Calculated properties

Calculations on gaseous SnCl3(OiPr) (name: trichloro(isopropoxo)tin) with binary-encounter-Bethe (BEB) theory on G0W0 levels//ωB97X-D3(BJ) (remark: not checked against measurements) yield an electron kinetic energy at the ionisation cross-section peak (E<sub>peak</sub>) of 72 eV. Calculations on the aqueous-phase cleavage by HCl of the Ti-N bond in the nitrogen-rich titanium nitride cluster model Ti(NH<sub>2</sub>)<sub>3</sub>-NHTi(NH<sub>2</sub>)<sub>3</sub> (3 further explicit waters, etchant at 1 mol/L, its parts already together, direct path with no adduct) with ωB97M-V/SMD//B3LYP-D4 (remark: this method missed its lab check; includes the metal's uptake of water; the metal may hold too few waters; forms with a further bridge, which can be much lower, were left out) yield a Gibbs free energy of association of the separated reactants into the reactant complex at 25 °C of -439.3 kJ mol⁻¹, a ΔG(separated reactants → TS) at 25 °C for Ti–N rupture of -367.7 kJ mol⁻¹ and a ΔG of the product complex vs. separated reactants (25 °C) of -416.3 kJ mol⁻¹. With r²SCAN+rVV10, we obtain for the band of the Hf-O stretch of O bonded to Hf and Si (one mode per cell) at the reacting site after the step O-H* + SiMe3Cl → O-SiMe3* + HCl on HfO<sub>2</sub>(-111) (monoclinic, hydroxylated, terminal OH 2.3/nm², bridging OH 2.3/nm²) (1.3 nm² cell) (remark: the product may have lower forms) an average length of the stretching bonds of 2.005 Å and a bond-parallel Cartesian force constant k<sub>∥</sub> between the two bonded atoms of 12.3 eV/Å². With optB88-vdW//rev-vdW-DF2, we obtain for N<sub>2</sub>H<sub>4</sub> adsorbed on Ir(211) precovered with 1.6 hfac per nm² (1.82 nm² cell, hfac: hexafluoroacetylacetonate) (remark: the same calculation in rev-vdW-DF2 missed its lab check on clean surfaces) an E<sub>ad</sub> (negative = bound) of -2.69 eV. With PBEsol on r²SCAN geometries, we obtain for a single Y impurity in carbon-doped silicon oxide (SiCOH) with 25% CH<sub>2</sub> bridging (charge +3, Fermi level at mid-gap, mean over cells' lowest sites) (remark: not checked against measurements; the glass is a bond-switching model) an insertion energy relative to bulk Y of 2.56 eV and a solution energy with a gas-phase Y atom as reference of -2.05 eV. With PBEsol, we obtain for an isolated Sn adatom on Mo(100) (remark: the same calculation in r2SCAN+rVV10 missed its lab check on metal adatoms) an adsorption energy referenced to the isolated gas-phase atom (negative if bound) of -5.529 eV. With HSE06 on r²SCAN geometries, we obtain for an O atom (bonded to 3 In and 1 Zn; 2.23 Å from the defect) at interstitial H (charge -1; as a hydroxyl; nearest metals Zn at 2.5 Å, Zn at 2.5 Å, In at 2.7 Å, In at 2.9 Å and Zn at 3.0 Å) in a-In-Zn-O (cation ratio In:Zn = 1:2) (remark: such values missed their lab check; a learned potential made the glass; it may ionize in a larger cell; metals trap two of the electrons, and in HSE06 such forms are almost never as stable as charge +1; includes a lasting rearrangement of the glass) a ¹⁷O quadrupole coupling C_Q (eQV_zz/h) of 1.94 MHz. With DD-PBE0 on HSE06 geometries, we obtain for Mg on Ga's site next to P on N's site in wurtzite GaN (space group P63mc) (charge 0, spin 1/2, about C3v symmetry, nucleus: Ga with 4 N at 1.94 to 1.95 Å, 4.6 Å from the atom with the most spin, mean of 6 alike) a ⁶⁹Ga quadrupole coupling constant of 2.67 MHz and an integrated spin magnetization in the atom's Voronoi volume of 0.001 electrons. With optB86b-vdW on r²SCAN geometries, we obtain for dissolved Rh in Al (aluminium) (space group Fm-3m) (remark: the same calculation in r2SCAN missed its lab check on differences between solutes) an equilibrium vacancy-mechanism diffusion activation energy Q, measured from its lowest-energy site of 1.87 eV. Calculations on the gas-phase silylation Mo((CH3)3CN)2Cl2 + SiH4 → Mo((CH3)3CN)2(SiH3)Cl + HCl with PW6B95-D3(BJ)//ωB97X-D3(BJ) (remark: not checked against measurements) yield a 298 K reaction enthalpy of 95.0 kJ mol⁻¹. With r²SCAN+rVV10//rev-vdW-DF2, we obtain for BH<sub>2</sub> adsorbed on Rh(111) with an F precoverage of 11.9 nm⁻² (1.01 nm² cell) (remark: the same calculation in rev-vdW-DF2 missed its lab check on clean surfaces; the slab's lower magnetic state isn't used) an energy of formation from BH<sub>3</sub>(g) and H<sub>2</sub>(g) of -1.25 eV and an adsorption energy difference from the bare surface (positive if weaker) of 1.28 eV. Calculations on a F<sub>i</sub> center in NiSi<sub>2</sub> (nickel disilicide) (space group Fm-3m) (under 1 bar of F2, if no compound forms) with r²SCAN+rVV10 on rescaled r²SCAN geometries (remark: not checked against measurements; beyond the dilute limit, so only a formal value) yield a base-10 logarithm of the solid solubility of fluorine at 100 °C in atoms per matrix atom of 1.3 and a base-10 logarithm of the solid solubility of fluorine at 400 °C in atoms per matrix atom of -1.1. Calculations on the Vac<sub>Ti</sub>–N<sub>i</sub> center in TiSi (titanium monosilicide) (space group Pnma) with r2SCAN (remark: not checked against measurements) yield a defect formation energy relative to the lowest-energy N site at the Ti-rich limit where a native defect becomes spontaneous of 5.32 eV, a defect formation energy relative to the lowest-energy N site at the Si-rich limit where a native defect becomes spontaneous of 0.00 eV and a formation energy relative to the most stable N site, at the midpoint of the chemical potential range of 1.81 eV. With r2SCAN, we obtain for C on Si's site next to interstitial H in α-quartz SiO2 (space group P3221) (net spin 0 μB at charge +1 and 1 μB at charge 0, in a metastable form at charge +1) (remark: it has rearranged away from the named sites; one charge is never the lowest (negative U); one vibration describes it poorly; such values missed their lab check) a Huang–Rhys factor S for relaxation in charge state +1 from the geometry of charge state 0 of 35, an effective phonon energy ħΩ in charge state +1, along the +1/0 configuration coordinate of 72 meV, a Huang–Rhys factor S for relaxation in charge state 0 from the geometry of charge state +1 of 24, an effective phonon energy ħΩ in charge state 0, along the +1/0 configuration coordinate of 77 meV and an emission FWHM at 0 K for hole capture in charge state 0 of 0.84 eV. Calculations on an O atom (bonded to 1 In, 1 Ga and 1 Zn; 2.63 Å from the defect) at two interstitial H from a split H2 (charge 0; as one H on metal and a hydroxyl; the metals nearest to either H are Zn at 1.6 Å, Zn at 1.9 Å, Ga at 2.3 Å, Zn at 2.5 Å and In at 2.7 Å) in amorphous In-Ga-Zn oxide (In:Ga:Zn = 3:1:2) with LAK on r²SCAN geometries (remark: such values missed their lab check; a learned potential made the glass; includes a lasting rearrangement of the glass) yield a ¹⁷O quadrupole coupling C_Q (eQV_zz/h) of 4.31 MHz. Calculations on a N<sub>i</sub> center in wurtzite aluminium nitride (space group P6<sub>3</sub>mc) (net spin 0 μB at charge +3 and 1 μB at charge +2) with DD-r²SCAN yield a (3+/2+) triple donor level above the valence band of 0.47 eV and a (3+/2+) triple donor level below the conduction band of 6.18 eV. With harmonic transition-state theory on optB88-vdW//rev-vdW-DF2, we obtain for the reaction Al(hfac)(CH3)2* → Al(CH3)2* + hfac* on Al/Cu-terminated θ-CuAl2(101) (hfac: hexafluoroacetylacetonate) (remark: the same calculation in rev-vdW-DF2 missed its lab check on barriers; the surface itself rearranges; no saddle, and the path may rise further) a log₁₀(k_−1/s⁻¹), reverse step, per site with θ = 1 for each reacting adsorbate, T = 300 °C of 11.6. With DD-RSH-CAM, we obtain for a Ca<sub>Al</sub> center in ordered Ga<sub>0.125</sub>Al<sub>0.875</sub>N (space group Cm) (an ordered alloy, on the 2a site with 4 N neighbours at a mean 1.90 Å) (remark: a lower state may be missing; this method missed its lab check) a (1+/0) donor level above the valence band of 1.03 eV, a (1+/0) donor level below the conduction band of 4.96 eV, a (0/1-) acceptor level above the valence band of 1.60 eV and a (0/1-) acceptor level below the conduction band of 4.39 eV. Calculations on Pd on Ge's site in diamond-cubic Ge (space group Fd-3m) (net spin 0 μB at charge 0 and 1 μB at charge -1) with HISS + one-dimensional multiphonon theory with HSE06 coupling (remark: the spin is unsure; the carrier changes its orbital on the way; from an extrapolated curve; other routes probably dominate; such values missed their lab check badly, and real capture can be far faster) yield a direct multiphonon electron capture cross-section at 300 K, charge state 0 of 3.7e-22 cm². Calculations on a Si dangling bond (backed by two O and one Si) near the interface of SiO2 on Si0.75Ge0.25(110) strained to Si (1.4 Å into the amorphous SiO2 from interface 1, total charge 0, reaction: Si• + NH3 → Si-NH2 + H) with r²SCAN+rVV10 (remark: one path at one site in one model; the bonds that change differ from those named; the released atom ends up bonded, not free; only one step of a longer route, starting from an intermediate; not checked against measurements) yield an energy of the transition state relative to the final state of 0.58 eV. Calculations on an N atom (bonded to 3 Ga at 1.84 to 1.86 Å; 2.6 Å from the defect's centre; 0.9 Å into the GaN from the interface at the N face (000-1) of GaN) at interstitial H (charge -1; 1.0 Å into the amorphous Si3N4 from the interface at the N face (000-1) of GaN) in a stack of GaN with Si<sub>3</sub>N<sub>4</sub> films on its polar faces with r²SCAN ΔSCF on HSE06 geometries (remark: atoms' shifts narrowly missed their lab check; one small model of the interface) yield a ΔE<sub>B</sub>(N 1s) relative to the same atom in the defect-free system of -0.38 eV. With r2SCAN, we obtain for an In atom (bonded to 5 O; 3.25 Å from the defect) at an O vacancy holding one H (charge -1; as H on metal; the missing O was bonded to 1 Ga and 3 Zn; nearest metals Zn at 1.6 Å, Zn at 1.8 Å, Ga at 1.9 Å, Zn at 2.0 Å and In at 3.4 Å) in InGaZnO<sub>4</sub> in the amorphous phase (remark: not checked against measurements; a learned potential made the glass; metals trap two of the electrons, and in HSE06 such forms are almost never as stable as charge +1; without the cell's charged background, about 0.2 eV higher per unit of positive charge; with the core hole its sign may differ) an initial-state chemical shift of the In 1s binding energy from its mean in the defect-free film of 0.31 eV and an initial-state In 1s core-level shift (CLS) from the same atom's binding energy in the pristine structure of 0.04 eV. With ωB97X-D3(BJ), we obtain for gaseous VEt3(OH) (name: triethyl(hydroxo)vanadium) a minimum center–ligand bond length r(V–C) of 2.004 Å, a longest centre–ligand distance r<sub>max</sub>(V–C) of 2.010 Å, a V–O separation of 1.779 Å, a min ∠C-V-C of 103 degrees, a largest ∠C–V–C of 109 degrees and a θ<sub>min</sub>(C–V–O) of 107 degrees. Calculations on outward diffusion of S at the Ru(10-10) surface (1.4 S atoms/nm², from its most stable site 2.15 to 4.3 Å deep to that on the surface) with RPBE on rescaled rev-vdW-DF2 geometries (remark: not checked against measurements; metastable, as a structure with a displaced host atom lies lower; the saddle leads to a state with a displaced host atom; not the effective barrier, as the route passes a lower minimum that would trap the atom) yield an energy of the saddle point relative to the starting site, without zero-point energy of 0.11 eV. With rev-vdW-DF2, we obtain for gaseous Ti2(OiPr)4Cl4 in the saturated vapor over solid Ti2(OiPr)4Cl4 (molecular crystal, space group P21/c, 2 formula units per primitive cell) (remark: this method missed its lab check on differences between like compounds; melting and decomposition are ignored; this method overstates metal-organics' vapor pressures, on average over tenfold; a very soft mode may overstate the entropy and pressure; this functional's sublimation energies depend on the pseudopotentials) a y<sub>i</sub> at T<sub>sat</sub>(1 Torr) of 1.8e-07. With r²SCAN on HSE06 geometries, we obtain for the La<sub>Al</sub>–Hf<sub>Al</sub> center in alpha-aluminum(III) oxide (charge +2, spin 1/2, about C1 symmetry, nucleus: Hf with 6 O at 1.99 to 2.08 Å, part of the defect, 5.39 Å from the atom with the most spin) an integrated spin magnetization in the atom's Voronoi volume of 0.000 electrons. With r²SCAN molecular dynamics, we obtain for one impact of a neutral 35 eV Ar atom on initially bare Cu(111) after adding 9.1 Cl per nm² (incident along the normal, aimed at a point 0.1 Å from the middle of the widest gap between the top atoms, on a line that passes 0.09 Å from Cu 0.5 Å below the top and 1.39 Å from Cu 2.5 Å below the top, slab at 0 K, at the moment of the greatest force on the projectile) (remark: one trajectory, not a mean) a F<sub>projectile</sub> of 98.2 eV/Å, an internuclear distance between the projectile and the closest Cu atom of 1.30 Å, a projectile position along the inward surface normal, with the highest host atom as zero of -0.71 Å and a projectile's kinetic energy of 5.60 eV. With RPBE//rev-vdW-DF2, we obtain for Al(CH<sub>3</sub>)<sub>2</sub>/RuAl(100) (Al-terminated) with 2.5 EtCp/nm² preadsorbed (1.61 nm² cell) (remark: the same calculation in rev-vdW-DF2 missed its lab check on clean surfaces; the layer rearranges into a higher form than its reference, and a lower one may exist; an adsorbed state may be short-lived; the search may have missed a lower arrangement of the layer) a formation energy (reference species: Al(s), CH<sub>4</sub>(g), H<sub>2</sub>(g)) of 2.84 eV. Calculations on the H<sub>i</sub>–Al<sub>Si</sub> center in 4H-carborundum (space group P6<sub>3</sub>mc) (on the quasi-cubic site of Si, net spin 1 μB at charge -1 and 0 μB at charge -2) with DD-r²SCAN (remark: one charge is never the lowest (negative U); the pair isn't bound at some charges) yield a (1-/2-) double acceptor level above the valence band of 1.75 eV and a (1-/2-) double acceptor level below the conduction band of 1.75 eV. Calculations on the reaction Ni(tmeda)Cl* → Ni(tmeda)* + Cl* on Al-terminated NiAl(100) (tmeda: tetramethylethylenediamine) with harmonic transition-state theory on rev-vdW-DF2 (remark: this method missed its lab check on barriers) yield a log10 of the rate constant of the forward reaction in s⁻¹ at 200 °C of 10.8, a log10 of the rate constant of the forward reaction in s⁻¹ at 300 °C of 11.1, a log10 of the rate constant of the forward reaction in s⁻¹ at 400 °C of 11.3 and a log₁₀(k_−1/s⁻¹), reverse step, per site with θ = 1 for each reacting adsorbate, T = 300 °C of 9.9. With DD-RSH-CAM, we obtain for a W<sub>Ga</sub> center in ordered Ga<sub>0.875</sub>Al<sub>0.125</sub>As (space group F-43m) (an ordered alloy, on the 4a site with 4 As neighbours at a mean 2.46 Å) a ZPL energy for hole capture by the 0 charge state of 0.95 eV, a relaxation energy for hole capture in charge state 0 of 0.18 eV, an avg. phonon energy (h⁺ capture at q = 0) of 22 meV, a Huang–Rhys factor S (lower bound, hole capture, q = 0) of 8.2, a classical barrier ΔE<sub>b</sub> for non-radiative hole capture in the 0 charge state of 0.86 eV and a peak photon energy emitted if hole capture by the 0 charge state is radiative of 0.78 eV. With optB86b-vdW, we obtain for a bilayer of GaSe-type GaInS2 (S-Ga-In-S from the bottom) on GaSe-type GaInS2 (S-In-Ga-S from the bottom) sliding from AbbA BaaB to AbbA CbbC stacking (sites lettered from the bottom, anions in capitals) (remark: not checked against measurements) an a (constrained to the monolayer lattice constant a<sub>ML</sub>) of 3.724 Å and a peak interlayer shear stress (out of AbbA CbbC stacking) of 374 MPa.